Simulation summary

With PW6B95-D3(BJ)//ωB97X-D3(BJ), we obtain for the gas-phase oxidative addition Mo(CH2CHCH2)Cp(CO) + HI → MoH(CH2CHCH2)CpI(CO) (remark: the same calculation in ωB97M-V missed its lab check on transition metals' reaction enthalpies) a ΔH of reaction at 298 K of -134.5 kJ mol⁻¹.

With ωB97M-V//r2SCAN+rVV10, we obtain for the reaction O-SiH2(NEt2)* + H2O → O-SiH2(OH)* + HNEt2 (co-reactant's ligand exchange; following O-H* + SiH2(NEt2)2 → O-SiH2(NEt2)* + HNEt2; the grafted Si is bonded to one O of the surface) on α-cristobalite SiO2(101) with 4.9 single silanols per nm² (1.63 nm² cell) (remark: not checked against measurements) an adsorption energy of the reactant before it reacts (negative values mean binding) of -0.64 eV, an energy of the separated products relative to the separated reactants of -0.26 eV, a ΔE_rxn from the separated reactants to the separated products, at the most favourable site found of -0.47 eV, a ΔE_rxn from the separated reactants to the adsorbed products, prior to desorption of -1.10 eV and a desorption energy of the gaseous product of 0.85 eV.

Calculations on the reaction O-H* + HfI4 → O-HfI3* + HI at a full inhibitor layer of acetylacetone (enol) (bound by Hacac + OH* → C5H7O2* + H2O; 3.3 per nm²), less one molecule per cell, on amorphous HfO2 with 6.7 OH/nm² (supercell area of 1.19 nm²) with HSE06-D3(BJ)//r2SCAN+rVV10 (remark: not checked against measurements; one patch of a glass that a learned potential made; the separated products may be too high) yield a reaction energy between isolated reactants and isolated products of -1.71 eV.

Calculations on an O atom (bonded to 4 In at 2.08 to 2.54 Å) in a-In2O3 (pristine, quenched model 1) with DFT (r2SCAN) (remark: such values missed their lab check; a learned potential made the glass) yield an electric quadrupole coupling constant C_Q of the O-17 nucleus of -2.78 MHz and an asymmetry parameter η of the electric field gradient tensor of 0.59.

With hybrid DFT (HSE06), we obtain for B on Si's site next to Zn on Si's site in diamond cubic Si [Fd-3m] (in its lowest form at each charge) (remark: the spin is unsure) a (0/-1) charge transition level above the VBM at -1.5% hydrostatic volume change of 0.240 eV, a (0/-1) charge transition level above the VBM at +1.5% hydrostatic volume change of 0.246 eV, a charge transition level ε(0/-1) relative to the VBM at +2% biaxial strain in the (001) plane, most favorable defect orientation of 0.144 eV, a (0/-1) charge transition level above the VBM at -1% strain under uniaxial stress along [110], most favorable defect orientation of 0.175 eV and a (0/-1) charge transition level above the VBM at +1% strain under uniaxial stress along [110], most favorable defect orientation of 0.233 eV.

With transition-state theory on optB88-vdW//r2SCAN+rVV10, we obtain for the reaction RuO4 → RuO4(H)* (in which the surface's Si-H bond parts, with what it took from the surface in brackets) on β-Si3N4(0001) slab with coverages of 6.0 nm⁻² for Si-H and 6.0 nm⁻² for NH (10 Pa gas pressure, 1.50 nm² cell) (remark: r2SCAN+rVV10 missed its lab check on sticking probabilities; an electron probably moves on adsorption; the path was followed in a higher electronic state; with estimated vibrations) a log10 of the first-order rate constant for reaction of the adsorbed species, in s⁻¹, at 250 °C of 8.9.

Calculations on the elementary step SiHBr2* + * → SiBr2* + H* on Mo(111) with RPBE//rev-vdW-DF2 (remark: the path may rise further; only an estimate, as no saddle converged; further bonds break past the saddle) yield an activation energy from the adsorbed reactant of 0.26 eV.

With LC-ωPBE-D3(BJ)/SMD//B3LYP-D4 with no outer waters, we obtain for the aqueous conversion of [Ti(H3SiO4)(OH)2(H2O)3]⁺ (distorted octahedral, singlet, ligand bound by 1 O, protonated at O ×3) to [Ti(H3SiO4)(OH)2(H2O)2]⁺ (trigonal bipyramidal, singlet, ligand bound by 1 O, protonated at O ×3) (balanced by liquid water; ligand, in any protonation state: silicate) (remark: not checked against measurements) a standard Gibbs free energy change at 25 °C of 16.7 kJ mol⁻¹.